Computed values

r2SCAN+rVV10 predicts that a surface Mo atom (bonded to H and 10 Mo; level with the adsorbate-free surface's top heavy atom; one of 4 alike) beside the adsorbed product of the step H2 → H* + H* (H2 dissociates at a bond to H) on bare Mo(110) (coverage 0.89 per nm²) (remark: the product may have lower forms) has an interatomic distance between bonded Mo and H atoms of 2.03 angstrom, a lower end of the Mo–Mo bond-length range of 2.67 angstrom and a longest Mo–Mo bond length of 3.14 angstrom.